crystal  space group  system  method  remark  result  measured
SrP2O6  P21/c  at 600 K  r2SCAN  -  frequency below which heat is carried in 100 nm grains (50%) 95 cm-1; frequency below which heat is carried in 100 nm grains (90%) 784 cm-1  -
Pd2OF3  Pm  -  PBEsol+U  -  elastic constant (C44) 28.5 GPa; elastic constant (C55) 75.2 GPa; elastic constant (C66) 16.9 GPa; elastic constant (C15) -9.6 GPa; elastic constant (C25) -2.9 GPa; elastic constant (C35) 1.3 GPa  -
SbP5  Cm  -  r2SCAN  signs depend on the cell's orientation  second-harmonic coefficient (d33) -559 pm/V; second-harmonic coefficient (d11) 142 pm/V; second-harmonic coefficient (d13) 140 pm/V; second-harmonic coefficient (d31) -72.6 pm/V; second-harmonic coefficient (d12) -27.5 pm/V; second-harmonic coefficient (d32) -25.8 pm/V  -
dimolybdenum carbide (Mo2C)  Pbcn  -  r2SCAN  -  highest phonon frequency 696 cm-1; mean phonon frequency 332 cm-1; Debye temperature of the mean phonon frequency 636 K; widest phonon gap 268 cm-1; zero point energy 61.7 meV/atom; isochoric specific heat at 298 K 0.288 J/(g K)  Debye temperature = 473 K (α-Mo2C, orthorhombic, carbon ordered, calorimetric)
ZrCu4S4  I-42m  -  r2SCAN  -  largest shear thickness coupling k2 0.3 %; largest clamped film e31f 0.15 C/m²; largest harvesting figure 0.29 GPa  -
thulium phosphate (TmPO4)  I41/amd  holes  HSE06  -  Seebeck coefficient at 900 K (doping 1e+18 per cm³) 863 μV/K; Seebeck coefficient at 900 K (doping 1e+19 per cm³) 665 μV/K; Seebeck coefficient at 900 K (doping 1e+20 per cm³) 467 μV/K; Seebeck coefficient at 900 K (doping 1e+21 per cm³) 275 μV/K  -
BaThP2O8  C2/c  -  r2SCAN  -  electronic permittivity 3.15; ionic permittivity 11.3; refractive index 1.77; birefringence 0.099; reflectance below the gap 0.078; electronic polarisability 16.2 Å³ per formula unit  -
zinc selenite (ZnSeO3)  P21/c  absolute temperature 300 K  r2SCAN  -  lattice thermal conductivity 3.0 W/(m K); isotopically pure lattice thermal conductivity 3.0 W/(m K); lattice thermal conductivity in 100 nm grains 2.2 W/(m K); lattice thermal diffusivity 1.3 mm²/s; isochoric heat capacity 2.24 MJ/(m³ K); heat capacity weighted anharmonic linewidth percent of frequency 3.2  -